## Si(100)-(2×1), with one OH and one H on each dimer, and every OH on the same side of the row, S atom (bonded to 2 Si of the surface) of adsorbed atomic S, coverage 0.85 per nm²
PBEsol ΔSCF on r2SCAN+rVV10 geometries results
remark: its lab check passed, but had no case like this; a bond of the surface opens
S 2p3/2 core ionization energy (relative to the vacuum level of the surface with no adsorbate, calibrated using one experimental peak): 166.28 eV

## clean Ru(0001), S atom (in C4H4S; bonded to C, and to 2 Ru of the surface) of reacted thiophene (rearranged), surface coverage 0.99 nm⁻²
r2SCAN ΔSCF on r2SCAN+rVV10 geometries results
remark: its lab check passed, but had no case like this; other products may be lower
S 2p3/2 core-level binding energy (CLBE, Fermi-level reference, aligned to one measured peak): 162.35 eV

## CH3-functionalized a-SiO2 with 4.1 Si-CH3 sites per nm², S atom (in a molecule with no bond to the surface; bonded to 3 O and C) of intact adsorbed MeSO3H, surface coverage 0.69 nm⁻²
r2SCAN ΔSCF on r2SCAN+rVV10 geometries results
remark: its lab check passed, but had no case like this; one small patch, and a learned potential made the glass
S 2p3/2 core ionization energy (relative to the vacuum level of the surface with no adsorbate, calibrated using one experimental peak): 173.26 eV

## clean Co(0001), S atom (in C2H5S; bonded to C, and to 3 Co of the surface) of reacted EtSH (split into C2H5S (on Co) and H (on Co)), surface coverage 1.19 nm⁻²
PBEsol ΔSCF on r2SCAN+rVV10 geometries results
remark: its lab check passed, but had no case like this; other products may be lower
S 2p3/2 core-level binding energy (CLBE, Fermi-level reference, aligned to one measured peak): 162.32 eV

## bare a-Al2O3, S atom (in SH; bonded to H, and to Al of the surface) of reacted H2S (split into SH (on Al) and H (on O)), surface coverage 0.90 nm⁻²
PBEsol ΔSCF on r2SCAN+rVV10 geometries results
remark: its lab check passed, but had no case like this; one small patch, and a learned potential made the glass; other products may be lower
S 2p3/2 core ionization energy (relative to the vacuum level of the surface with no adsorbate, calibrated using one experimental peak): 167.70 eV

## clean Cu(111), S atom (in CH3S; bonded to C, and to 2 Cu of the surface; one of 2 alike) of reacted Me2S2 (split into 2 × CH3S (on Cu)), surface coverage 1.14 nm⁻²
r2SCAN ΔSCF on r2SCAN+rVV10 geometries results
remark: its lab check passed, but had no case like this; other products may be lower
S 2p3/2 core-level binding energy (CLBE, Fermi-level reference, aligned to one measured peak): 161.74 eV

## O(2×1)/Mo(110) with threefold-hollow adsorption at θ_O = 0.5, S atom (bonded to 2 C, and to Mo of the surface) of intact adsorbed thiophene, surface coverage 0.89 nm⁻²
RPBE ΔSCF on r2SCAN+rVV10 geometries results
remark: its lab check passed, but had no case like this
S 2p3/2 core-level binding energy (CLBE, Fermi-level reference, aligned to one measured peak): 163.99 eV

## bare NiAl(110), S atom (bonded to C, and to Al and Ni of the surface) of intact adsorbed COS, coverage 1.08 per nm²
r2SCAN ΔSCF on r2SCAN+rVV10 geometries results
remark: its lab check passed, but had no case like this; at best metastable, as a reacted form is lower
S 2p3/2 core-level binding energy (CLBE, Fermi-level reference, aligned to one measured peak): 161.91 eV

## a-HfO2 with OH coverage of 6.7 nm⁻², S atom (in ClOS; bonded to O and Cl, and to O of the surface; accepting an H bond from O) of reacted SOCl2 (split into ClO2S (with O from the slab, on Hf) and Cl (on Hf)), surface coverage 0.84 nm⁻²
r2SCAN ΔSCF on r2SCAN+rVV10 geometries results
remark: its lab check passed, but had no case like this; one small patch, and a learned potential made the glass; other products may be lower; less sure, as electrons probably drifted into a level that the hole pulls down
S 2p3/2 core ionization energy (relative to the vacuum level of the surface with no adsorbate, calibrated using one experimental peak): 171.45 eV

## bare RuAl(110), S atom (in FS; bonded to F, and to 2 Ru of the surface) of reacted SF4 (split into FS (on Ru), F (on Al) and 2 × F (on Al and Ru)), coverage 1.00 per nm²
RPBE ΔSCF on r2SCAN+rVV10 geometries results
remark: its lab check passed, but had no case like this; other products may be lower
S 2p3/2 core-level binding energy (CLBE, Fermi-level reference, aligned to one measured peak): 163.03 eV

## clean W(110), S atom (in CH3O2S; bonded to 2 O and C, and to W of the surface) of reacted MeSO3H (split into CH3O2S (on W) and OH (on W)), surface coverage 0.88 nm⁻²
RPBE ΔSCF on r2SCAN+rVV10 geometries results
remark: its lab check passed, but had no case like this; other products may be lower
S 2p3/2 core-level binding energy (CLBE, Fermi-level reference, aligned to one measured peak): 166.33 eV